formula & case & method & remark & ¹⁷O NMR quadrupolar coupling parameter C_Q [MHz] \\
\hline
low-density amorphous InGaZnO₄ (5.24 g/cm³) & O atom (bonded to 1 Ga and 2 Zn at 1.81 to 1.98 Å), no defects, quench #6 & r²SCAN with semicore states & such values missed their lab check; a learned potential made the glass & 5.40 \\